## rhombohedral LiAgCl₂ [R3̄m], [0001] axis strained uniaxially by -1%
r²SCAN+rVV10 results
hole mass (harmonic mean over directions): 1.037 m_e
energy relative to the unstrained cell: 0.249 meV/atom
uniaxial stress, positive in tension: -0.388 GPa